Calculations on an O atom (neighbours Ga at 1.82 Å (which has 3 O), Zn at 1.97 Å (4 O), In at 2.26 Å (6 O); 1.74 Å from the defect) at an O vacancy (charge 0; the missing O was bonded to 1 In, 1 Ga and 1 Zn; nearest metals Ga at 1.4 Å, Zn at 2.0 Å, In at 2.0 Å, In at 3.3 Å and Zn at 3.4 Å) in amorphous indium gallium zinc oxide with an atomic ratio of In:Ga:Zn = 2:3:1 with r2SCAN with a full core hole (remark: such values missed their lab check; a learned potential made the glass) yield an O K-edge absorption onset shift relative to the same atom without the defect of 0.46 eV and a defect-induced shift of the same atom's O K-edge absorption centroid of 0.41 eV.
Calculations on an O atom (neighbours Ga at 1.79 Å (which has 4 O), In at 2.13 Å (5 O), In at 2.17 Å (4 O); 2.68 Å from the defect) at an O vacancy (charge 0; the missing O was bonded to 1 In, 2 Ga and 1 Zn; nearest metals Ga at 1.5 Å, In at 1.9 Å, Zn at 2.0 Å, Ga at 2.4 Å and In at 3.2 Å) in amorphous indium gallium zinc oxide with an atomic ratio of In:Ga:Zn = 2:1:3 with r2SCAN with half a core hole (remark: such values missed their lab check; a learned potential made the glass) yield an O K-edge absorption onset shift relative to the same atom without the defect of -0.11 eV and a defect-induced shift of the same atom's O K-edge absorption centroid of -0.45 eV.
Calculations on an O atom (of a hydroxyl; neighbours Ga at 1.93 Å (which has 5 O), In at 2.30 Å (6 O); H at 0.967 Å; 0.97 Å from the defect) at interstitial H (charge +1; as a hydroxyl; nearest metals Ga at 2.4 Å, In at 2.8 Å, Ga at 2.8 Å, Ga at 3.0 Å and In at 3.1 Å) in amorphous indium gallium zinc oxide with an atomic ratio of In:Ga:Zn = 1:4:1 with LAK with a full core hole on r2SCAN geometries (remark: such values missed their lab check; a learned potential made the glass) yield an O K-edge absorption onset shift relative to the same atom without the defect of 1.77 eV and a defect-induced shift of the same atom's O K-edge absorption centroid of 1.07 eV.
Calculations on an O atom (neighbours Ga at 1.83 Å (which has 4 O), Ga at 1.86 Å (4 O), Ga at 1.94 Å (3 O); 3.0 Å from the defect) at an O vacancy (charge 0; the missing O was bonded to 1 In and 2 Ga; nearest metals Ga at 1.6 Å, Ga at 1.7 Å, In at 2.2 Å, In at 3.3 Å and Ga at 3.5 Å) in non-crystalline In-Ga oxide of metal composition In:Ga = 1:2 with r2SCAN with a full core hole (remark: such values missed their lab check; a learned potential made the glass) yield an O K-edge absorption onset shift relative to the same atom without the defect of -0.51 eV and a defect-induced shift of the same atom's O K-edge absorption centroid of -0.04 eV.
With r2SCAN with a full core hole, we obtain for an O atom (of a hydroxyl; neighbours Zn at 1.98 Å (which has 4 O), Zn at 2.02 Å (4 O), Zn at 2.03 Å (4 O); H at 1.008 Å; 1.01 Å from the defect) at interstitial H (charge +1; as a hydroxyl; nearest metals Zn at 2.4 Å, Zn at 2.5 Å, Zn at 2.5 Å, Zn at 2.6 Å and Zn at 2.6 Å) in non-crystalline Ga-Zn oxide of metal composition Ga:Zn = 1:5 (remark: such values missed their lab check; a learned potential made the glass) an O K-edge absorption onset shift relative to the same atom without the defect of 2.12 eV and a defect-induced shift of the same atom's O K-edge absorption centroid of 0.96 eV.
With r2SCAN with half a core hole, we obtain for an O atom (neighbours Zn at 1.92 Å (which has 4 O), Zn at 1.95 Å (3 O), Zn at 2.04 Å (4 O), Zn at 2.08 Å (4 O); 3.32 Å from the defect) at an O vacancy (charge 0; the missing O was bonded to 1 In and 3 Zn; nearest metals Zn at 1.7 Å, In at 1.8 Å, Zn at 2.1 Å, Zn at 2.2 Å and Zn at 3.2 Å) in non-crystalline In-Zn oxide of metal composition In:Zn = 1:5 (remark: such values missed their lab check; a learned potential made the glass; includes a lasting rearrangement of the glass) an O K-edge absorption onset shift relative to the same atom without the defect of -0.55 eV and a defect-induced shift of the same atom's O K-edge absorption centroid of 0.11 eV.
With r2SCAN with a full core hole, we obtain for an O atom (neighbours Ga at 2.01 Å (which has 4 O), Zn at 2.05 Å (4 O), Zn at 2.06 Å (4 O), In at 2.23 Å (6 O); 2.28 Å from the defect) at an O vacancy (charge +2; the missing O was bonded to 2 Ga and 2 Zn; nearest metals Ga at 1.7 Å, Zn at 2.1 Å, Ga at 2.5 Å, Zn at 2.7 Å and Ga at 3.1 Å) in amorphous InGaZnO4 with a low mass density of 4.75 g cm⁻³ (remark: such values missed their lab check; a learned potential made the glass; includes a lasting rearrangement of the glass) an O K-edge absorption onset shift relative to the same atom without the defect of 0.48 eV and a defect-induced shift of the same atom's O K-edge absorption centroid of -0.43 eV.
Calculations on an O atom (neighbours Ga at 1.91 Å (which has 4 O), Ga at 1.93 Å (5 O), Ga at 2.24 Å (5 O), Ga at 2.27 Å (5 O); 1.55 Å from the defect) at an O vacancy (charge +2; the missing O was bonded to 3 Ga; nearest metals Ga at 1.7 Å, Ga at 2.0 Å, Ga at 2.8 Å, Ga at 3.3 Å and Ga at 3.3 Å) in Ga2O3 in the amorphous phase with r2SCAN with half a core hole (remark: such values missed their lab check; a learned potential made the glass; includes a lasting rearrangement of the glass) yield an O K-edge absorption onset shift relative to the same atom without the defect of -0.79 eV and a defect-induced shift of the same atom's O K-edge absorption centroid of -1.09 eV.